Simulation summary

When orthorhombic Y2S3 (Pnma) is calculated with r²SCAN, the shear modulus is 44.6 GPa, the Young's modulus is 113 GPa, the Poisson ratio is 0.27, the density is 4.20 g/cm³, the hydrostatic bulk modulus is 82.2 GPa and the universal anisotropy index is 0.28. In the lab, Y2S3 (monoclinic, P21/m) shows a density of 3.87 g/cm³ (theoretical density).

We ran r²SCAN+rVV10 on monoclinic PaAgNa2Se4 (P2/m) and found that its calculated least direct gap with spin-orbit coupling is 0.38 eV.